ZB indium phosphide, complex formed by a H interstitial defect and a P-site vacancy, charge +2, C3v symmetry, local vibrational mode: the 2nd highest of 2, a bend or wag of H across its bond to In, 2-fold degenerate | r2SCAN | harmonic wavenumber ν̃: 446 cm^-1 | harmonic mode frequency ω (64-site supercell, Brillouin zone sampled at one point): 429 cm^-1
gaseous ZnEt(iPr), name: ethyl(isopropyl)zinc | binary-encounter-Bethe (BEB) theory on G0W0 levels//ωB97X-D3(BJ) (remark: this method missed its lab check) | maximum of the total ionization cross section σ_ion(E) for electron collisions: 18.4 Å²
non-crystalline In–Ga–Zn oxide with [In]:[Ga]:[Zn] = 1:1:2, nearest metal to an H on metal at an O vacancy holding one H (charge +1) | r2SCAN ΔSCF (remark: not checked against measurements; a learned potential made the glass; without the cell's charged background, about 0.2 eV higher per unit of positive charge; some sites include a lasting rearrangement of the glass) | Ga 2p core-level shift (CLS) averaged over 9 Ga sites and referenced to the mean Ga binding energy in the defect-free film: 0.31 eV | minimum Ga 2p core-level shift (CLS) across 9 Ga sites, referenced to the mean Ga binding energy in the defect-free film: 0.02 eV | shift in Ga 2p core-electron binding energy (ΔCEBE) from the Ga average of the film without defects, maximum of 9 gallium sites: 0.60 eV | Zn 2p core-level shift (CLS) averaged over 12 Zn sites and referenced to the mean Zn binding energy in the defect-free film: 0.32 eV | minimum Zn 2p core-level shift (CLS) across 12 Zn sites, referenced to the mean Zn binding energy in the defect-free film: -0.30 eV | shift in Zn 2p core-electron binding energy (ΔCEBE) from the Zn average of the film without defects, maximum of 12 zinc sites: 0.56 eV
amorphous indium gallium oxide with an atomic In:Ga ratio of 1:2, Ga atom (with a share of the trapped electrons; neighbours O at 1.88, 1.88 and 1.89 Å; nearest metal In at 2.61 Å; 3.06 Å from the defect) at interstitial H (charge -1; as a hydroxyl; nearest metals Ga at 2.3 Å, In at 2.5 Å, In at 2.5 Å, In at 2.8 Å and Ga at 3.1 Å) | HSE06 on r2SCAN geometries (remark: such values missed their lab check; a learned potential made the glass; metals trap two of the electrons, and in HSE06 such forms are almost never as stable as charge +1; includes a lasting rearrangement of the glass) | C_Q (e²qQ/h) of ⁷¹Ga: 28.5 MHz | asymmetry ηQ of the quadrupole coupling tensor: 0.36
amorphous indium gallium oxide with an atomic In:Ga ratio of 1:5, In atom (bonded to 6 O; 3.52 Å from the defect) at an O vacancy holding one H (charge -1; as H on metal; the missing O was bonded to 3 Ga; nearest metals Ga at 2.0 Å, Ga at 2.2 Å, Ga at 2.2 Å, Ga at 3.4 Å and In at 3.5 Å) | r2SCAN (remark: such values missed their lab check, which had only other elements; a learned potential made the glass; it may ionize in a larger cell; metals trap two of the electrons, and in HSE06 such forms are almost never as stable as charge +1) | nuclear quadrupole interaction constant C_Q(¹¹⁵In): 141 MHz | asymmetry ηQ of the quadrupole coupling tensor: 0.36
non-crystalline In–Ga–Zn oxide with [In]:[Ga]:[Zn] = 5:1:3, O atom (bonded to 3 In and 1 Zn; 4.00 Å from the defect) at an O vacancy holding one H (charge -1; as H on metal; the missing O was bonded to 4 In; nearest metals In at 1.8 Å, In at 1.9 Å, In at 2.1 Å, In at 2.8 Å and Ga at 3.7 Å) | HSE06 on r2SCAN geometries (remark: such values missed their lab check; a learned potential made the glass; it may ionize in a larger cell; metals trap two of the electrons, and in HSE06 such forms are almost never as stable as charge +1) | ¹⁷O quadrupole coupling constant (C_Q): 2.26 MHz
2H-stacked MoTe2 (P63/mmc) in which tantalum substitutes for 2% of the molybdenum atoms (impurity density 2.6×10²⁰ cm⁻³), bulk layered material, ordered neutral dopants, lattice constants fixed at pristine r2SCAN+rVV10 values, SOC neglected | TASK on r2SCAN+rVV10 geometries (remark: not checked against measurements) | energy of the K conduction-band valley above the conduction-band minimum (undoped host): 0.026 eV | Δ energy of the K conduction valley above the CBM, doped vs. undoped: 0.006 eV | valence-band maximum minus the K valence-valley energy, undoped host: 0.038 eV | change upon doping in how far the K valence valley lies below the VBM: -0.015 eV
reaction (EtCp)* → cyclo[C(CHCH3)CHCHCHCH]* + H* on Al-terminated NiAl(100) | harmonic transition-state theory on rev-vdW-DF2 (remark: this method missed its lab check on barriers) | log10 of the rate constant of the forward reaction in s⁻¹ at 200 °C: 6.2 | log10 of the rate constant of the forward reaction in s⁻¹ at 300 °C: 7.4 | log10 of the rate constant of the forward reaction in s⁻¹ at 400 °C: 8.2 | base-10 logarithm of the per-site reverse rate constant in s⁻¹ at 300 °C and unit coverages: 3.8
fluorinated monoclinic ZrO2(-111), with 18.0 F per nm², reaction Zr* + F* + CF3COOH(g) → Zr(CF3COO)* + HF(g) at a top Zr atom (originally bonded to 6 F; already out on the surface, 6.4 Å from its lattice site), in a rebuilt form of the surface, 1.33 nm² cell | HSE06-D3(BJ)//r2SCAN+rVV10 (remark: not checked against measurements; a state may be metastable; the surface has many rebuilt forms, and lower ones may exist; the surface is metastable, as it has a lower form) | reaction energy of the ligand's uptake: -0.33 eV
Mn-doped Ru(10-11) (one substitutional dopant, site 2.3 Å below the surface) | r2SCAN+rVV10 on rescaled rev-vdW-DF2 geometries (remark: the same calculation in rev-vdW-DF2 missed its lab check on pure metals) | E_sub (vs. free Mn atom and solid Ru): -3.48 eV | energy of segregation from the corresponding site 4.4 Å deep to this site (negative if favorable): -0.07 eV
gaseous GaBr3(NHMe2), name: tribromo(dimethylamine)gallium | G0W0@ωB97X-D3(BJ)//ωB97X-D3(BJ) | ionisation energy of occupied level 1, counted from the highest, degenerate levels grouped: 10.1 eV
c-silicon, complex formed by a substitutional Sn impurity and a substitutional Se impurity, charge +1, spin 1/2, about C3v symmetry, nucleus: Si with 4 Si at 2.35 to 2.36 Å, 5.81 Å from the atom with the most spin, mean of 3 alike | r2SCAN on HSE06 geometries (remark: probably depends on the cell's size) | Voronoi spin population of the atom: 0.005 electrons